Calculated properties

freestanding HfO2 membrane with (100) faces and 6 cation layers, derived from the antipolar orthorhombic Pbca polymorph, indexed with a = 10.0 Å, b = 5.2 Å, c = 5.0 Å, coverage of 2 HCl per 26 Å² on each surface by HSE06 on r²SCAN+rVV10 geometries (remark: not checked against measurements; sensitive to the arrangement of H) -> vacuum-level difference ΔE_vac between the two sides (absolute value) 0.00 eV, ΔIP vs. bare film (bulk VBM reference, mean of both surfaces) 0.94 eV